DFT results

compound & functional & remark & coverage of adsorbed oxygen [ML] \\
\hline
oxygen on a monolayer of Pt on Ru(0001), after 3 L of O2 at 250 K & kinetic Monte Carlo on r²SCAN (VASP) & - & 0.00 \\
surface oxygen on a monolayer Pt film on Ir(111) after 1000 × 10⁻⁶ Torr·s of O$_2$ at 250 K & kinetic Monte Carlo on r²SCAN (VASP) & - & 0.00 \\
oxygen on Ru(0001), after 1.38 L of O2 at 350 K & kinetic Monte Carlo on BEEF-vdW (VASP) & - & 0.29 \\
O$_{ads}$ on Rh(111) (O$_2$ dose 530 L, dosing temperature 300 K) & kinetic Monte Carlo on r²SCAN (VASP) & - & 0.48 \\
O$_{ads}$ on Mo(110) (O$_2$ dose 10 L, dosing temperature 300 K) & kinetic Monte Carlo on the mean of r²SCAN and BEEF-vdW & - & 0.65 \\
surface oxygen on a monolayer Pd film on Au(111) after 300 × 10⁻⁶ Torr·s of O$_2$ at 600 K & kinetic Monte Carlo on the mean of r²SCAN and BEEF-vdW & - & 0.23 \\
O$_{ads}$ on Zr(0001) (O$_2$ dose 100 L, dosing temperature 300 K) & kinetic Monte Carlo on the mean of r²SCAN and BEEF-vdW & a bulk oxide is more stable & 0.99 \\